DFT results

When an O atom (neighbours Ga at 1.87 Å (which has 4 O), Zn at 2.06 Å (4 O), In at 2.16 Å (6 O), In at 2.26 Å (5 O)) in a-In–Ga–Zn–O with cation ratio In:Ga:Zn = 5:1:6 (defect-free, quenched sample 2) is calculated with LAK ΔSCF on r²SCAN geometries (remark: not checked against measurements; a learned potential made the glass), the O 1s core-level shift (CLS) from the mean O binding energy in the pristine film is 0.03 eV.

We ran r²SCAN with HSE06 band edges on interstitial Ta in B4C (Cm) (with the pure elements as reservoirs) (remark: a lower state may be missing; not checked against measurements) and found that its ΔHf (EF = E_VBM + Eg/2) is 7.41 eV and its favored charge state for the Fermi level at the gap center is 1 e.

When Ge on Ru's site at the prismatic ⟨a⟩ edge dislocation in Ru (P63/mmc) (Burgers vector 1/3⟨11-20⟩, line along [0001], glide plane (1-100), one defect per 8.5 Å of line) is calculated with PBEsol (remark: the same calculation in r2SCAN missed its lab check in other metals), the Eb to the dislocation, positive if attractive is 1.36 eV.

When the reaction Al(N(CH3)2)2(EtCp)* → Al(N(CH3)2)(EtCp)* + N(CH3)2* on Al-terminated RuAl(100) is calculated with r²SCAN+rVV10//rev-vdW-DF2 (remark: this method puts whole depositions too far uphill), the reaction energy with each species adsorbed separately is 0.64 eV.

When O at an interstitial site in amorphous InGaZnO4 formed by cooling at 3 K/ps (at a site where it rests at charge 0 as a peroxide ion, with O bonded to Zn at 1.97 Å, Ga at 2.11 Å, In at 2.29 Å, and O bonded to Zn at 2.08 Å, Zn at 2.14 Å) is calculated with HISS (remark: a learned potential made the glass; not checked against measurements, and a related check on crystals missed; a single hole may be bound too weakly; one site in one model; includes a lasting rearrangement of the glass), the effective correlation energy U_eff is -0.38 eV.

When the Ca–Cu pair (neutral atoms, isolated) (lowest electronic state found, relative to the separate atoms) is calculated with scalar-relativistic PBE0 (remark: not checked against measurements), the interaction energy ΔE_int at 1.1 Å is 46.39 eV, the interaction energy ΔE_int at 1.2 Å is 29.49 eV, the interaction energy ΔE_int at 1.3 Å is 18.80 eV, the interaction energy ΔE_int at 1.4 Å is 12.11 eV, the interaction energy ΔE_int at 1.5 Å is 7.865 eV and the interaction energy ΔE_int at 1.6 Å is 5.050 eV.

When the band of the bend of OH bonded to two Al (mixed with the symmetric N-C stretch of CH3 bonded to N; rock of CH3 bonded to N; the higher in wavenumber of 2 such; 2 modes per cell) at the reacting site after the step O-H* + SiMe2(NMe2)2 → O-SiMe2(NMe2)* + HNMe2 on α-Al2O3(0001) (hydroxylated, bridging OH: 15.3 nm⁻²) (1.4 nm² cell) is calculated with rev-vdW-DF2 (remark: not checked against measurements; the product may have lower forms), the per-cell infrared absorption intensity for light polarized normal to the surface is 23 km/mol.

We ran r²SCAN on magnesium diffusion by exchange with a vacancy in Al2Cu (I4/mcm) (on Al's site, paired with a vacancy of Al) (remark: not checked against measurements) and found that its vacancy–solute binding energy, positive for attraction is 0.53 eV.

We ran r²SCAN+rVV10 on the vacancy left by removing a top Al atom (originally bonded to 6 F) and 3 F on 6-fold site of α-AlF3(01-12) (1.92 nm² cell) (remark: not checked against measurements) and found that its change in energy once the other metal atoms can change sites is -0.29 eV.

We ran LC-ωPBE-D3(BJ)/SMD//B3LYP-D4 on the aqueous cleavage of the Ge-S bond of GeH2(OH)-SGeH3 (a cluster model of GeS2) by acid hydrolysis with H3O⁺ (3 further explicit waters, etchant at 1 mol/L, direct path with no adduct) (remark: this method missed its lab check; probably too high, as the hydronium must stay beside the bond) and found that its reactant-complex free energy at 25 °C, referenced to the free reactants is 27.4 kJ mol⁻¹, its free energy of activation for Ge–O bond formation with Ge–S bond cleavage and 2 hydrogen transfers at 25 °C, measured from the isolated reactants is 105.2 kJ mol⁻¹ and its free energy of the product complex with respect to the isolated reactants at 25 °C is 51.1 kJ mol⁻¹.

We ran RPBE//rev-vdW-DF2 on CC(O)CHC(C)O* → CC(O)CHCO* + C* on Rh(211) (remark: a much lower path may exist) and found that its barrier height from the adsorbed reactant to the transition state is 1.20 eV.

When an In atom (neighbours O at 2.01, 2.18, 2.25, 2.49 and 2.58 Å; H at 1.82 Å; nearest metal In at 3.04 Å; 1.82 Å from the defect) at an O vacancy holding two H (charge 0; as two H on metals; the missing O was bonded to 3 In; nearest metals In at 2.1 Å, In at 2.1 Å, In at 2.1 Å, Ga at 3.2 Å and Zn at 3.7 Å) in a-In–Ga–Zn–O with cation ratio In:Ga:Zn = 1:2:1 is calculated with r²SCAN (remark: not checked against measurements; a learned potential made the glass; with the core hole its sign may differ), the ΔEB(In 1s, initial state) with respect to the pristine-film In average is 0.53 eV and the initial-state In 1s core-level binding energy shift relative to the same atom in the defect-free structure is 0.57 eV.

We ran r²SCAN+rVV10 on a zero-bias MIM junction of FE Hf0.5Zr0.5O2(111) (Pca2_1) with Ru(0001) on both sides (6 cation planes thick, ordered alloy, hcp Ru strained to fit the film, abrupt single-domain model, polarization counted from cubic fluorite, polarized from bottom to top, with one O vacancy just under cation plane 6 from the bottom (by its place in the cubic fluorite), on a site that is threefold in the bulk, one per 45 Å², neutral cell, planes counted from the interface that the polarization points away from) (remark: not checked against measurements) and found that its average Bader charge of the cations in cation plane 1 is 2.56 e, its average Bader charge of the cations in cation plane 2 is 2.67 e, its average Bader charge of the cations in cation plane 3 is 2.67 e, its average Bader charge of the cations in cation plane 4 is 2.67 e, its average Bader charge of the cations in cation plane 5 is 2.65 e and its average Bader charge of the cations in cation plane 6 is 2.40 e.

When the gas-phase reaction Si(CH3)3(N(CH3)2) + SiH(OSiH3)3 → SiH(CH3)3 + Si(OSiH3)3(N(CH3)2) (second reactant: a molecular model of a hydride; surface modeled: silica) is calculated with PBE0-D3(BJ)//ωB97X-D3(BJ) (remark: not checked against measurements), the ΔrH(298 K) is -21.6 kJ mol⁻¹.

We ran ωB97M-V//ωB97X-D3(BJ) on gaseous Ru(allyl)I(CO) (name: (allyl)(carbonyl)iodoruthenium) (remark: not checked against measurements) and found that its vertical ionization energy is 8.34 eV, its IP_ad is 7.99 eV and its adiabatic electron affinity is 2.00 eV.

We ran transition-state theory on HSE06-D3(BJ)//r²SCAN+rVV10 on the reaction Mo(CO)6 → Mo(CO)5* + CO at a full inhibitor layer of benzotriazole (bound by benzotriazole + OH* → C6H4N3* + H2O; 2.1 per nm²), less one molecule per cell, on a-SiO2 (4.1 OH/nm²) (1.45 nm² cell, gas at 10 Pa) (remark: not checked against measurements; one patch of a glass that a learned potential made; the reference layer relaxed to a lower form; the slab has a lower form; with estimated vibrations) and found that its log10 of net reaction events per site per second at 150 °C, disregarding competing reactions is -8.7, its log10 of net reaction events per site per second at 250 °C, disregarding competing reactions is -7.0 and its log10 of net reaction events per site per second at 350 °C, disregarding competing reactions is -5.8.

When the Au_Al defect in wurtzite AlN is calculated with DD-RSH-CAM, the nearest-neighbour Au–N distance, charge state -1 is 2.16 angstrom, the magnitude of the Au displacement from its lattice site for defect charge -1 is 0.06 angstrom, the nearest-neighbour Au–N distance, charge state -2 is 2.21 angstrom and the magnitude of the Au displacement from its lattice site for defect charge -2 is 0.18 angstrom.

When the gas-phase reaction SnEt4 + NH3 → SnEt3(NH2) + C2H6 is calculated with ωB97M(2)//PBE0-D3(BJ) (remark: not checked against measurements), the ΔH_rxn at 298 K is -24.5 kJ mol⁻¹.

When w-AlN:(Zn,O) with Zn substituting 8.33% of cations and O substituting 8.33% of anions (stress-free, one quasi-random Al44Zn4N44O4 cell) is calculated with HSE06 (remark: the same calculation in r2SCAN+rVV10 missed its lab check), the εxx^∞ (x ⊥ c) is 4.11 and the optical dielectric constant along the c-axis is 4.28.

We ran PBE0-D3(BJ)//ωB97X-D3(BJ) on the electron-induced dipolar dissociation of gaseous GeFI3 into I⁻ and GeFI2⁺ (remark: not checked against measurements) and found that its thermodynamic threshold energy at 0 K is 7.55 eV.

When SiCl4/Si(111)-(2×2) adatom/rest-atom reconstruction (bare) (coverage 0.65 per nm², reacted: split into SiCl3 (on Si) and Cl (on Si), 1 Si-Cl bond opened) is calculated with r²SCAN+rVV10 (remark: this method missed its lab check; other products may be lower), the E_ads for reactive adsorption from the gas phase (negative if exothermic) is -2.34 eV.

We ran DD-r²SCAN on the Pd_Hf defect in monoclinic HfO2 (net spin 2 μB at charge +2 and 1 μB at charge +1) (remark: the host also self-traps holes; such barriers missed their lab check, and real ones can be far lower) and found that its classical hole trapping barrier from configuration-coordinate potential energy curves, defect charge +1 before capture is 0.02 eV and its Marcus activation energy for hole capture by the defect in charge state +1 is 0.02 eV.

When the Si_Y–V_Y center in cubic Y2O3 (Ia-3) (charge -2, C1 symmetry, local vibrational mode: the 2nd highest of 4, mainly a stretch of O-Si) is calculated with PBEsol at r²SCAN's lattice (remark: its lab check passed, but had no case like this), the vibrational frequency in the harmonic approximation is 743 cm^-1.

When gaseous SiBr2 (10 Pa in 100 Pa of N2) is calculated with unimolecular rate theory on ωB97M(2)//PBE0-D3(BJ) (remark: the same calculation in ωB97M-V missed its lab check on main-group rates), the upper bound on the total one-step unimolecular decomposition rate constant, as log10(k/s⁻¹), at 100 °C is -40.3, the upper bound on the total one-step unimolecular decomposition rate constant, as log10(k/s⁻¹), at 200 °C is -29.8, the upper bound on the total one-step unimolecular decomposition rate constant, as log10(k/s⁻¹), at 300 °C is -23.0 and the upper bound on the total one-step unimolecular decomposition rate constant, as log10(k/s⁻¹), at 400 °C is -18.2.